Calculated properties

Compound & Space group & System & Functional & Result \\
\hline
NbV4MoC6 & P-6m2 & - & DFT-PBEsol & magnetic moment 0.05 Bohr magnetons per atom \\
FeCo2NiB4 & Pm & +2% uniaxial strain along [010], other dimensions held & DFT-PBEsol & E_strained − E_unstrained 4.097 meV per atom; uniaxial stress σ (positive in tension) 9.552 GPa \\